DFT results

According to DFT (r2SCAN), cleavage through a sheet of Zn on Mo sites in the (100) plane of molybdenum (Mo) (Im$\bar{3}$m) (Zn areal density 2.52 nm⁻², i.e. 1 per 4 in-plane primitive cells, uncharged cell, interlayer spacing 1.58 Å at the cut) (remark: this method missed its lab check; r2SCAN probably overstates the clean faces' magnetism) has a segregation energy per Zn atom from the bulk to the relaxed fracture surface (negative for an embrittler) of -1.93 eV and a relative change in relaxed cleavage energy compared with the pristine crystal of -11.4 %.